Simulation summary

low-density a-InGaZnO4 (ρ = 5.24 g/cm³), In atom (neighbours O at 2.08, 2.08, 2.09, 2.20 and 2.28 Å; nearest metal Zn at 3.09 Å; 4.31 Å from the defect) at an O vacancy holding one H (charge 0; as H on metal; the missing O was bonded to 2 In and 2 Zn; nearest metals In at 2.0 Å, Zn at 2.2 Å, Zn at 2.2 Å, In at 2.2 Å and Ga at 2.7 Å) | LAK on r2SCAN geometries (remark: not checked against measurements; a learned potential made the glass; it may ionize in a larger cell; the isotropic part lacks core polarization; this form is never the stable one in HSE06) | isotropic ¹¹⁵In hyperfine coupling 116 MHz | principal ¹¹⁵In hyperfine value (smallest in size) 111 MHz | principal ¹¹⁵In hyperfine value (middle in size) 112 MHz | principal ¹¹⁵In hyperfine value (largest in size) 124 MHz